{"compound": "CsAgCl2", "space_group": "I4/mcm", "method": "r2SCAN+rVV10", "formation energy [eV/atom]": -1.5}
{"compound": "TeO3", "space_group": "Cmcm", "method": "r2SCAN+rVV10", "formation energy [eV/atom]": -0.9, "observed": "TeO3 (R-3c): formation enthalpy = -348 kJ/mol (298 K)"}
{"compound": "LaGa2Ge2", "space_group": "P63/mmc", "method": "DFT-PBE", "formation energy [eV/atom]": -0.4}
{"compound": "AlSbI6", "space_group": "C2/m", "method": "r2SCAN+rVV10", "formation energy [eV/atom]": -0.5}